First-principles data

[vdW-DF] TaV3O10 (P1) (remark: doubtful: it includes the strain energy of another functional's geometry): formation energy referenced to the C2/c phases of Ta2O5 and V2O5 = 3.790 meV per atom